Computed values

Pnma Ni2Si(001) on Fm-3m Pt(111); r2SCAN+rVV10; work of separation (WoS) 4.51 J m-2; minimum interfacial distance 2.31 Å; contact potential difference -0.824 eV
tetragonal SnF₄ (001)/orthorhombic BaZnOS (010) stack; r2SCAN+rVV10; work of separation (WoS) 0.558 J m-2; minimum interfacial distance 2.83 Å; potential step due to the interface dipole 1.29 eV
tetragonal TmOI (001)/monoclinic Ga₂O₃ (100) stack; r2SCAN+rVV10; work of separation (WoS) 0.284 J m-2; minimum interfacial distance 3.43 Å; potential step due to the interface dipole -0.145 eV
cubic YSb (100)/cubic TiN (100) stack; r2SCAN+rVV10; work of separation (WoS) 1.12 J m-2; minimum interfacial distance 2.64 Å; contact potential difference 1.30 eV
tetragonal CuMnAs (001)/cubic AlP (100) stack; r2SCAN+rVV10 (remark: this method failed a lab check: work of separation); work of separation (WoS) 2.45 J m-2
R-3c Al2O3(0001) on P21 Te2O5(10-1); r2SCAN+rVV10; work of separation (WoS) 1.36 J m-2; minimum interfacial distance 1.80 Å; potential step due to the interface dipole -0.678 eV
P63/mmc TaS2(0001) on Pnna BiTaO4(010); r2SCAN+rVV10 (remark: this method failed a lab check: work of separation); work of separation (WoS) 0.285 J m-2
I-43d Sc4C3(110) on Fm-3m Xe(110); r2SCAN+rVV10; work of separation (WoS) 0.207 J m-2; minimum interfacial distance 3.25 Å; potential step due to the interface dipole 1.26 eV